First-principles data

rev-vdW-DF2 predicts that MoCp2Cl2 adsorbed on Mo(110) precovered with 6.8 Cl per nm² (1.75 nm² cell) (remark: this method missed its lab check on clean surfaces; an adsorbed state may be short-lived; it may split as it lands; it binds differently on the clean surface) has an adsorption energy penalty vs. the clean surface (positive = weaker binding) of 1.81 eV. rev-vdW-DF2 gives H2 adsorbed on Ru(0001) precovered with 9.8 NH per nm² (1.02 nm² cell) (remark: this method missed its lab check on clean surfaces; it may split as it lands; it binds differently on the clean surface) an adsorption energy penalty vs. the clean surface (positive = weaker binding) of 0.42 eV.